1. Cd3BiClI2 [Pm, monoclinic]: r2SCAN meta-GGA calculated E_gap 0.45 eV
2. Ta3Mo [Immm, orthorhombic], lattice fixed to that of Zr3Mo: HSE06 hybrid DFT calculated E_gap 0.00 eV